First-principles data

| crystal | symmetry | system | theory | result |
|---|---|---|---|---|
| Ga$_{2}$AlPSb$_{2}$ | Imm2 | - | HSE06 | minimum optical phonon frequency ω$_{min}$ at the Γ point (imaginary modes negative) 63.34 cm-1 |
| SrNbP$_{2}$O$_{8}$ | C2/m | - | GGA-PBEsol | minimum optical phonon frequency ω$_{min}$ at the Γ point (imaginary modes negative) 25.16 cm-1 |
| Sr$_{2}$Mg$_{2}$HfScPd$_{4}$ | C222 | - | r²SCAN | minimum optical phonon frequency ω$_{min}$ at the Γ point (imaginary modes negative) 74.01 cm-1 |
| Y2AgF8 | C2/m | - | HSE06 | minimum optical phonon frequency ω$_{min}$ at the Γ point (imaginary modes negative) 66.80 cm-1 |
| ZrSi$_{5}$C$_{6}$ | R3 | - | GFN1-xTB (tight binding) | minimum optical phonon frequency ω$_{min}$ at the Γ point (imaginary modes negative) 136.6 cm-1 |
| CaMg$_{5}$P$_{4}$ | P-3m1 | (0001) plane strained biaxially by +0.8% | r²SCAN | minimum optical phonon frequency ω$_{min}$ at the Γ point (imaginary modes negative) 87.72 cm-1; relative permittivity ε$_{r}$ (electronic contribution, averaged over directions) 7.434; direction-averaged n(0) 2.727; optical anisotropy Δn (n$_{e}$ − n$_{o}$) 0.076 |
| La$_{2}$Zn$_{2}$AsSbO$_{2}$ | P4mm | (001) plane strained biaxially by +0.8% | GAM | minimum optical phonon frequency ω$_{min}$ at the Γ point (imaginary modes negative) 38.14 cm-1 |
| LiRuF$_{6}$ | P312 | (0001) plane strained biaxially by +1.2% | HSE06 | minimum optical phonon frequency ω$_{min}$ at the Γ point (imaginary modes negative) 117.5 cm-1 |
| Cs$_{2}$SeI$_{4}$ | I4/mmm | at the lattice parameters of Cs$_{2}$TeI$_{4}$ | HISS | minimum optical phonon frequency ω$_{min}$ at the Γ point (imaginary modes negative) 19.21 cm-1 |
| HfTiMoCu | P4mm | - | r²SCAN | minimum optical phonon frequency ω$_{min}$ at the Γ point (imaginary modes negative) 104.2 cm-1 |
| Lu$_{2}$ScInO | P4/mmm | - | GGA-PBEsol | minimum optical phonon frequency ω$_{min}$ at the Γ point (imaginary modes negative) 113.7 cm-1 |
| CsRbS | P4$_{2}$/mmc | - | HSE06 | minimum optical phonon frequency ω$_{min}$ at the Γ point (imaginary modes negative) 38.35 cm-1 |